HSE03 predicts that the (100) surface of URh2Ge2 in P4/nmm (6.2 Å film) (remark: not the ground state; doubtful: the cell's symmetry or starting geometry may have kept it from a lower structure) has a largest on-site spin moment of 2.601 Bohr magnetons. r2SCAN predicts that the (100) surface of Mg4NiO5 in C2/m (4.3 Å film) has a largest on-site spin moment of 1.174 Bohr magnetons. HSE06+D3(BJ) predicts that MoVS₃Se in Cm, #8 has a largest on-site spin moment of 1.167 Bohr magnetons. HSE06 predicts that a neutral Cr-on-Mn antisite (site 1 of 2) in Mn2CrGeS6 in R3 (30-atom cell) has a largest on-site spin moment of 3.772 Bohr magnetons. LDA gives Pb₄Co₁₁Si in Pm3̄m, #221 a largest on-site spin moment of 1.389 Bohr magnetons, a magnetocrystalline anisotropy energy (positive for an easy axis) of 0.000 meV per atom, a MCA energy density (+ easy axis, − easy plane) of 0.000 MJ/m³ and an orbital magnetic moment μ_L of the most magnetic species of 0.089 Bohr magnetons. LDA+U predicts that a 2D form of Pd₂FeO₆ in P3̄1m, #162 (1 monolayer) has a largest on-site spin moment of 1.998 Bohr magnetons. r2SCAN predicts that a neutral missing Cr atom (site 3 of 3) in Cr₅S₈ in C2/m, #12 (26-atom simulation cell) (remark: not the ground state) has a largest on-site spin moment of 2.868 Bohr magnetons. PBEsol+U predicts that TaNiO₄(100) surface in I4₁md, #109 (film thickness 9.8 Å) has a largest on-site spin moment of 1.664 Bohr magnetons. PBEsol predicts that BiMnO₄(110) surface in I4₁/amd, #141 (film thickness 10.2 Å) has a largest on-site spin moment of 1.739 Bohr magnetons. HISS predicts that a Si-for-Bi substitution in AlBi₂ScO₆ in P2₁/c, #14 (1/8 substitution) (remark: doubtful: differences from other cells or methods may come from unequal k-meshes, smearings or other settings) has a largest on-site spin moment of 0.189 Bohr magnetons. r2SCAN predicts that the (001) surface of EuVO4 in I41/a (8.5 Å film) has a largest on-site spin moment of 6.056 Bohr magnetons. r²SCAN+D3(BJ)-ATM predicts that a Zn-for-Ga substitution in Ga₂Ru₃La₅ in I2₁3, #199 (1/8 substitution) has a largest on-site spin moment of 0.035 Bohr magnetons. r2SCAN predicts that NaFeGe2O6 in C2/c (remark: not the ground state) has a largest on-site spin moment of 4.047 Bohr magnetons. As measured, it has an ordered moment of 2.55 μB (monoclinic pyroxene, for Fe, 1.6 K, incommensurate helical model, not yet saturated, neutron powder diffraction). LDA predicts that NiCa₂N₂ in I4/mmm, #139 has a largest on-site spin moment of 0.893 Bohr magnetons. PBEsol+SOC predicts that PbHgEu(101̄0) surface in P6₃mc, #186 (film thickness 4.3 Å) has a largest on-site spin moment of 6.637 Bohr magnetons and a maximum absolute local orbital moment of 0.229 Bohr magnetons. r²SCAN+rVV10 gives the (110) surface of Cs2CrF6 in Fm-3m (9.4 Å film) a largest on-site spin moment of 1.712 Bohr magnetons.